At the r2SCAN+D3(BJ) level, the (100) face of tetragonal VPdAu (space group I4mm, No. 107) (11.0 Å film) shows a near-Fermi-level density of states (DOS, window half-width ≈ 0.2 eV) of 0.899 states/eV per atom.

According to LDA, Zr3NbC4 (space group Cmmm) has a near-Fermi-level density of states (DOS, window half-width ≈ 0.4 eV) of 0.262 states/eV per atom.

According to HSE06, a Fe-for-Au substitution in hexagonal NbAu2 (space group P6/mmm, No. 191) (1 in 18) has an energy of substitution of 0.56 eV.

According to PBEsol, neutral Ag on the Al site (12-fold site) in monoclinic YAg4Al8 (space group C2/m, No. 12) (26-atom cell) has a near-Fermi-level density of states (DOS, window half-width ≈ 0.4 eV) of 0.275 states/eV per atom.

According to HSE06, tetragonal TiIn3 (space group I4/mmm, No. 139) has a near-Fermi-level density of states (DOS, window half-width ≈ 0.4 eV) of 0.392 states/eV per atom.

According to LAK, tetragonal BaSrCo4P8 (space group P4/mmm, No. 123) has a calculated bandgap of 0.00 eV.

According to r2SCAN, Co substituting for Ni in Ru2PtNiAl4 (space group P4/mmm) (1 in 4) has a lattice parameter a of 3.010 Å, a lattice parameter c of 11.61 Å, an average nearest-neighbor distance at the 14-coordinate dopant site of 2.719 Å and a change in cell volume per atom of 0.025 %.

At the r2SCAN+SOC level, neutral Hg on the S site in trigonal HgZn3STe3 (space group P3m1, No. 156) (32-atom cell, from the pure elements) (remark: doubtful: it includes the strain energy of another functional's geometry) shows a formation energy E_f of 3.03 eV.

According to r2SCAN, a substitutional Li impurity (12-fold site) in beta-W (1 in 32) (remark: doubtful) has an energy of substitution of 2.13 eV.

At the PBEsol level, the (110) face of monoclinic Y2Sc2AlN5 (space group C2/m, No. 12) (12.1 Å film) shows an E_vac − E_CBM of 2.23 eV.

At the PET-OMat-S (machine-learned potential) level, a neutral Rh vacancy in orthorhombic YRhPt (space group Imma, No. 74) (36-atom cell, from the pure elements) shows a formation energy E_f of 1.77 eV.

According to PBEsol+DMFT, cubic MnRu2As (space group Fm-3m, No. 225) has a maximum dynamically screened moment of a d shell in the paramagnetic state of 3.498 Bohr magnetons and a largest instantaneous d-shell moment m_inst of 3.665 Bohr magnetons.

At the HSE06 level, Mg2CuAl (space group P4mm) (remark: doubtful: it includes the strain energy of another functional's geometry) shows a formation energy of -0.06 eV per atom.

At the PBEsol level, the (001) surface of Y2Hf2N3 (space group C2/m) (10.9 Å film) shows an E_vac − EF of 3.68 eV.

At the PBEsol level, the (10-10) face of hexagonal ZrCu2Sn (space group P63/mmc, No. 194) (11.1 Å film) shows a near-Fermi-level density of states (DOS, window half-width ≈ 0.2 eV) of 0.386 states/eV per atom.

According to HSE06@PBE, an isolated sheet of monoclinic Sn3S4Se2 (space group C2/m, No. 12) (2 layers) has a calculated Eg^dir of 1.669 eV.

According to HSE06+D3, a sheet of Y2GeCl2 (space group P-3m1) (1 layer) has a VBM depth below vacuum of 4.49 eV.

At the PET-OMat-S (machine-learned potential) level, tetragonal Ca2ZnCu11Ge4 (space group I4/mmm, No. 139) shows a mean atomic volume of 15.3 Å3/atom.

At the PET-OMat-S (machine-learned potential) level, the (110) face of tetragonal TaCu5 (space group P4/mmm, No. 123) (7.7 Å film) shows a surface energy per unit area of 1.74 J m-2.

At the PBEsol level, the (11-20) face of trigonal HfTaSi2C4 (space group P3m1, No. 156) (4.9 Å film) shows an E_vac − EF of 3.93 eV.

At the r2SCAN level, monoclinic V2CoNi3 (space group C2, No. 5) shows a density of 8.406 g/cm3, an average nearest-neighbor distance of 2.470 Å, a lattice parameter a of 4.286 Å, a length of lattice vector b of 7.601 Å, a lattice parameter c of 4.285 Å and a conventional-cell β of 107.6 degrees.

According to HSE06, a neutral Ni vacancy (next to 8 Al and 4 Ni) in TiPtNi3Al5 (space group P1) (30-atom cell) has a near-Fermi-level density of states (DOS, window half-width ≈ 0.4 eV) of 0.334 states/eV per atom.

According to HSE06, a (001)-oriented film of IrNiO4 (about 10 Å thick (on the ordered crystal's own axes), with S for the outermost O) (remark: doubtful: the cells may be in different spin or electronic states, so their differences needn't come from the stated change) has an E_vac − E_CBM of 5.64 eV.

At the r2SCAN level, the (100) face of tetragonal Cr2As (space group P4/nmm, No. 129) (10.5 Å film) shows a net spin moment of 1.67 μB/atom.